NiMoO4 (nickel molybdate) (Cmcm), (0 1 1) surface, 3 O termination above O
functional: r2SCAN+U
local magnetic moment of the topmost Ni atoms: 1.65 Bohr magnetons

baddeleyite-type hafnia, yttrium replacing hafnium next to fluorine replacing oxygen
functional: PBE0
(+/0) thermodynamic transition level above the valence band edge: 0.61 eV
(0/−) thermodynamic transition level above the valence band edge: 6.05 eV

BaPdIn2Sn (I4mm), (001) surface, ending in Ba over Sn and, on the other side, ending in Pd over 2 In
functional: DFT-r2SCAN
mean specific surface energy: 0.82 J m⁻²
mean tensile surface stress averaged over in-plane directions: 0.0 N/m

15R-SiC (R3m), Si on C's site, site 3a at 0 0 0.05, in the growth that favours it most
functional: r2SCAN with HSE06 band edges
defect formation energy with EF halfway between the VBM and CBM: 3.76 eV

Ta2Ni3S8 (Pbam), Ti on Ta's site
functional: r2SCAN with HSE06 band edges
(0/−) thermodynamic transition level above the valence band edge: 0.21 eV
(0/−) thermodynamic transition level below the conduction band edge: 0.88 eV

ZnGaAlO4 (Imma), neutral Ga vacancy, Ga-rich
functional: DFT-r2SCAN
defect formation enthalpy ΔHf: 9.67 eV

YNiB4 (yttrium nickel boride) (I4/mmm), (1 1 1) surface, 3 B termination above 4 B
functional: DFT-r2SCAN
specific surface energy: 1.95 J m⁻²

Co2P3O10 (P-1), (10-1) surface, ending in O over O, P, O and Co, from the bulk band edges
functional: r2SCAN+U
VBM depth below vacuum: 7.92 eV

CuO (P42/mmc), (112) surface, ending in CuO over CuO
functional: DFT-r2SCAN
directionally averaged tensile surface stress: 0.7 N/m

Ca5Ga2As6 (calcium gallium arsenide) (Pbam), tellurium replacing arsenic, site 4h at 0.16 0.1 0.5
functional: r2SCAN with HSE06 band edges
ZPL energy for hole capture by the 0 charge state: 0.52 eV
Franck–Condon relaxation energy on hole trapping by the 0 charge state: 0.40 eV
avg. phonon energy (h⁺ capture at q = 0): 19 meV
Huang–Rhys factor (lower bound) for hole capture in the 0 charge state: 20.6
classical barrier height Eb for nonradiative h⁺ capture at q = 0: 0.01 eV

KNa2CuO2 (I4mm), (110) surface, ending in half a plane of Na over KCuO2, from the bulk band edges
functional: DFT-r2SCAN
VBM depth below vacuum: 1.87 eV

Ca3Cu2O4Cl2 (0 0 1) (I4/mmm), Cl termination above Ca, from the bulk band edges
functional: DFT-r2SCAN
EA: 5.24 eV

B3 beryllium selenide, vanadium replacing beryllium
functional: r2SCAN with HSE06 band edges
emission FWHM at 300 K for electron capture in charge state +1: 0.34 eV

LaSeF (lanthanum fluoride selenide) (P63/mmc), selenium monovacancy
functional: r2SCAN with HSE06 band edges
remark: further charges may be stable
300 K emission peak width (FWHM) for capture of a VBM hole by the +1 charge state: 0.49 eV

Ni-Ga compound Ni2Ga3 (P-3m1), (10-10) surface, Ga termination above NiGa and, on the other side, NiGa termination above NiGa
functional: DFT-r2SCAN
mean specific surface energy: 1.53 J m⁻²
mean tensile surface stress averaged over in-plane directions: 1.2 N/m

MgHgZn2Se4 (magnesium mercury zinc selenide) (I-42m), (1 1 0) surface, MgHgSe2 termination above Zn2Se2, from the bulk band edges
functional: DFT-HSE06
EA: 4.26 eV

V3Br7Cl (P3m1)
functional: r2SCAN+U+rVV10
single-layer total magnetization: 7 μB per formula unit
layer thickness d (between outermost atomic centres): 2.94 Å
relaxation strain of the exfoliated layer: 0.0 %
bulk interlayer spacing: 6.03 Å
closest interlayer contact distance: 3.76 Å

FeSi-type cobalt monosilicide, dilute As dopant
functional: DFT-r2SCAN
remark: it replaces Si
dissolution enthalpy under solute-saturated conditions: 1.05 eV
solute relaxation volume: 3.1 Å³ per solute atom

BiGa2S4 (bismuth gallium sulfide) (P4/nnc), arsenic replacing sulfur
functional: r2SCAN with HSE06 band edges
unpaired electron count at charge +1: 0.00
unpaired electron count at charge 0: 1
unpaired electron count at charge -1: 0.00

Ni21Sn2P4.333B1.667 (Fm-3m), random alloy
functional: DFT-r2SCAN
⟨dNN(Ni–P)⟩: 2.19 Å
⟨dNN(Ni–B)⟩: 2.09 Å

RbF·2H2O (Pmc21)
functional: r2SCAN+rVV10
E_exf (unrelaxed layer): 102.8 meV/Å^2
bulk interlayer spacing: 5.37 Å
closest interlayer contact distance: 1.69 Å

ordered Hf0.5Zr0.5O2 (Pc), oxygen monovacancy next to tantalum replacing hafnium, an ordered alloy
functional: PBE0
remark: some electrons of Ta_Hf(-3) may be the host's own
binding energy (Ta_Hf (q = -3) + V_O (q = 0) -> (Ta_Hf-V_O) (q = -3), energy cost of separating the pair): 1.24 eV

Y-Pd-Al compound YPdAl2 (Cmcm), (0 2 1) surface, Y termination above Al
functional: DFT-r2SCAN
directionally averaged tensile surface stress: 1.9 N/m

Y2TeSe2 (Immm), interstitial tellurium, in the growth that favours it most
functional: r2SCAN+rVV10 with HSE06 band edges
remark: further charges may be stable
formation energy at the VBM for charge state -2: 4.15 eV